Computed values

We ran DFT (r2SCAN) on Ba4AuIn3 [P4/mmm] and found that its minimum Ba–Au interatomic distance is 3.53 Å and its minimum Ba–In interatomic distance is 3.65 Å. We ran r²SCAN+rVV10 on triclinic C9H19Br2N3O5Pt [P-1, #2] and found that its minimum Pt–Br interatomic distance is 2.46 Å. We ran r²SCAN+rVV10 on C16H14Cl2N2O2 [P-1] and found that its minimum H–O interatomic distance is 1.02 Å, its minimum C–H interatomic distance is 1.08 Å, its minimum C–N interatomic distance is 1.31 Å, its minimum C–O interatomic distance is 1.34 Å, its smallest carbon–carbon separation d_min is 1.38 Å and its minimum C–Cl interatomic distance is 1.74 Å. When cubic AgRb2AsCl6 [Fm-3m, #225] is calculated with r²SCAN+rVV10, the minimum As–Cl interatomic distance is 2.49 Å, the minimum Ag–Cl interatomic distance is 2.63 Å and the minimum Rb–Cl interatomic distance is 3.62 Å.